Simulation summary

thermal ALD of CoSi on Co/Si-terminated CoSi(100) using CoCl2(tmeda) followed by SiH3Cl, doses: 10 Pa for 2 s then 100 Pa for 10 s, with 5 s purges, tmeda: tetramethylethylenediamine
functional: a mean-field microkinetic model on optB88-vdW//rev-vdW-DF2 (worse than guessing on published processes)
remark: this model missed its lab check; growth from the precursor alone may be false; the precursor already loosens a ligand as it lands; the model has no sink for the precursor's carbon, so any that stays limits growth; some by-products' volatility is assumed; self-limited growth, off the film's composition, with solid C favoured; the amount may depend on the film's assumed reach
net GPC (Co, 300 °C): 22 atoms/nm²
net GPC (Si, 300 °C): 43 atoms/nm²

thermal atomic layer deposition of CoSi2 from CoCl2 followed by SiH3Cl on the Si-terminated CoSi2(111) surface, doses: 10 Pa for 2 s then 100 Pa for 10 s, with 5 s purges
functional: a mean-field microkinetic model on optB88-vdW//rev-vdW-DF2 (worse than guessing on published processes)
remark: this model missed its lab check; growth from the precursor alone may be false; some by-products' volatility is assumed; saturation is unsure, as dense layers rebuild the surface; unlimited, CVD-like growth from an endless supply of gas; the amount may depend on the film's assumed reach
net GPC (Co, 300 °C): 47 atoms/nm²
net GPC (Si, 300 °C): 94 atoms/nm²
net GPC (Co, 400 °C): 38 atoms/nm²
net GPC (Si, 400 °C): 76 atoms/nm²

two-step (AB) thermal ALD of Co on single-crystal Co(0001), A = Co(CO)3(NO), B = NH3, doses: 10 Pa for 2 s then 100 Pa for 10 s, with 5 s purges
functional: a mean-field microkinetic model on optB88-vdW//rev-vdW-DF2 (worse than guessing on published processes)
remark: this model missed its lab check; the model has no sink for the precursor's carbon, so any that stays limits growth; unlimited, CVD-like growth from an endless supply of gas, with solid CoN (which is unstable to its elements at 300 °C, and so stands for an impure film) favoured; the precursor alone deposits more if its residues can form a compound
net GPC (Co, 400 °C): 1600 atoms/nm²